Au<sub>6</sub>MgPd in I4/mmm, tetragonal; DFT-r2SCAN; calculated density: 15.99 g/cc; energy relative to competing phases: 5 meV/atom; cohesive energy: 3.53 eV/atom; total density of states (TDOS) at E<sub>F</sub>: 0.28 per eV per atom
Ge<sub>2</sub>H<sub>2</sub>Si<sub>5</sub> in Cm, monoclinic; r2SCAN+D4; calculated density: 2.57 g/cc; energy relative to competing phases: 37 meV/atom
Ag16Hg7AlRuSi7O32 in Cmm2; DFT-r2SCAN; calculated density: 7.21 g/cc; energy relative to competing phases: 120 meV/atom; cohesive energy: 4.07 eV/atom
O<sub>3</sub>RbSn<sub>2</sub>Tl in P2<sub>1</sub>3, cubic; DFT-r2SCAN; calculated density: 5.85 g/cc; energy relative to competing phases: 68 meV/atom; cohesive energy: 3.85 eV/atom
S<sub>4</sub>SeZn<sub>5</sub> in I-4, tetragonal; r2SCAN+rVV10; calculated density: 4.45 g/cc; energy relative to competing phases: 4 meV/atom; cohesive energy: 3.28 eV/atom
B<sub>2</sub>Mo<sub>3</sub>S<sub>9</sub> in P-62m, hexagonal; r2SCAN+rVV10; calculated density: 3.91 g/cc; energy relative to competing phases: 31 meV/atom; cohesive energy: 4.94 eV/atom
Lu3Sc2N4 in R-3m, no spin; DFT-r2SCAN; calculated density: 8.69 g/cc; cohesive energy: 6.32 eV/atom; total density of states (TDOS) at E<sub>F</sub>: 0.316 per eV per atom
O<sub>9</sub>RbY<sub>3</sub>Zr<sub>2</sub> in P2<sub>1</sub>/m, monoclinic; DFT-PBEsol; calculated density: 5.37 g/cc; energy relative to competing phases: 55 meV/atom
Ta<sub>20</sub>C<sub>16</sub>N<sub>4</sub>H in P1, triclinic, ISPIN = 1; DFT-r2SCAN; calculated density: 14.33 g/cc; cohesive energy: 8.08 eV/atom; total density of states (TDOS) at E<sub>F</sub>: 0.317 per eV per atom
Ba2YIn2O3 in P4/nmm; DFT-r2SCAN; calculated density: 5.91 g/cc; energy relative to competing phases: 33 meV/atom; cohesive energy: 5.07 eV/atom; total density of states (TDOS) at E<sub>F</sub>: 0.08 per eV per atom
Ca<sub>2</sub>Ge<sub>4</sub>Zr<sub>3</sub> in P4<sub>1</sub>2<sub>1</sub>2, tetragonal; DFT-r2SCAN; calculated density: 5.53 g/cc; cohesive energy: 4.89 eV/atom; total density of states (TDOS) at E<sub>F</sub>: 0.521 per eV per atom
H<sub>6</sub>MgS<sub>16</sub>Sc<sub>8</sub> in C2, monoclinic; DFT-r2SCAN; calculated density: 2.41 g/cc; energy relative to competing phases: 51 meV/atom; cohesive energy: 4.59 eV/atom